Calculated properties

[ωB97M-V//ωB97X-D3(BJ)] gas-phase dissociation SbH(iPr)2⁺ → Sb(iPr)2⁺ + H (remark: not checked against measurements): dissociation energy at 0 K = 2.12 eV
[ωB97M-V//ωB97X-D3(BJ)] gas-phase dissociation Y(NMe2)3⁻ → Y(NMe2)2⁻ + NMe2 (remark: not checked against measurements): dissociation energy at 0 K = 3.15 eV
[ωB97M-V//ωB97X-D3(BJ)] the gas-phase dissociation SeH(hmds)⁺ → Se(hmds)⁺ + H, hmds: bis(trimethylsilyl)amido (remark: not checked against measurements; a ground state's spin is unsure): dissociation energy at 0 K = 2.87 eV
[ωB97M-V//ωB97X-D3(BJ)] the gas-phase dissociation BH(iPr)2⁺ → B(iPr)2⁺ + H (remark: not checked against measurements): dissociation energy at 0 K = 0.99 eV
[ωB97M-V//ωB97X-D3(BJ)] the gas-phase dissociation CoCp(NMe3)⁻ (in loosely held pieces) → Co(NMe3) + Cp⁻ (remark: not checked against measurements; the ion is at best metastable; a dipole-bound anion wouldn't show in this basis): dissociation energy at 0 K = 1.11 eV
[ωB97M-V//ωB97X-D3(BJ)] gas-phase dissociation InCl(NMe2)⁺ (in loosely held pieces) → InCl + NMe2⁺ (rearranged) (remark: not checked against measurements): dissociation energy at 0 K = 0.94 eV
[ωB97M-V//ωB97X-D3(BJ)] gas-phase dissociation W(O)Et4⁻ → W(O)Et3⁻ + C2H5 (remark: not checked against measurements): dissociation energy at 0 K = 2.76 eV
[ωB97M-V//ωB97X-D3(BJ)] gas-phase dissociation Ge(OH)(iPr-amd)⁺ → Ge(iPr-amd) + OH⁺, iPr-amd: N,N'-diisopropylacetamidinato (remark: not checked against measurements): dissociation energy at 0 K = 9.79 eV
[ωB97M-V//ωB97X-D3(BJ)] gas-phase fragmentation reaction [Co(CF₃)(CO)₃]⁺ → [CF₃]⁺ + Co(CO)₃ (remark: not checked against measurements; the double hybrid and the other functionals disagree): dissociation energy at 0 K = 3.36 eV
[ωB97M-V//ωB97X-D3(BJ)] gas-phase dissociation TiCl3(hmds)⁺ → TiCl3 + hmds⁺ (rearranged), hmds: bis(trimethylsilyl)amido (remark: not checked against measurements): dissociation energy at 0 K = 0.24 eV
[ωB97M-V//ωB97X-D3(BJ)] the gas-phase dissociation Ti(CH2Ph)Cl3⁻ → Ti(CH2Ph)Cl2⁻ + Cl (remark: not checked against measurements): dissociation energy at 0 K = 4.79 eV
[ωB97M-V//ωB97X-D3(BJ)] gas-phase dissociation MoCl(NCMe)2⁺ (rearranged) → MoCl(NCMe)⁺ + MeCN, NCMe: acetonitrile (remark: not checked against measurements; unsure, as CCSD(T) disagrees): dissociation energy at 0 K = 2.00 eV
[ωB97M-V//ωB97X-D3(BJ)] gas-phase dissociation ScCl3(thf)⁺ → ScCl3⁺ + THF, thf: tetrahydrofuran (remark: not checked against measurements): dissociation energy at 0 K = 2.79 eV
[ωB97M-V//ωB97X-D3(BJ)] the gas-phase dissociation Fe(acac)3⁺ → Fe(acac)2 + acac⁺ (rearranged), acac: acetylacetonato (remark: not checked against measurements; a ground state's spin is unsure): dissociation energy at 0 K = 2.65 eV
[ωB97M-V//ωB97X-D3(BJ)] gas-phase dissociation Sc(NMe2)3⁺ → Sc(NMe2)2 + NMe2⁺ (rearranged) (remark: not checked against measurements): dissociation energy at 0 K = 2.47 eV
[ωB97M-V//ωB97X-D3(BJ)] gas-phase dissociation Y(OH)(OiPr)2⁻ → Y(OH)(OiPr) + OiPr⁻ (remark: not checked against measurements): dissociation energy at 0 K = 3.47 eV
[ωB97M-V//ωB97X-D3(BJ)] the gas-phase dissociation Se(NH2)(OtBu)⁺ → Se(OtBu)⁺ + NH2 (remark: not checked against measurements): dissociation energy at 0 K = 2.96 eV
[ωB97M-V//ωB97X-D3(BJ)] the gas-phase dissociation Nb(CF3)Cl4⁺ → NbCl4⁺ + CF3 (remark: not checked against measurements): dissociation energy at 0 K = 0.21 eV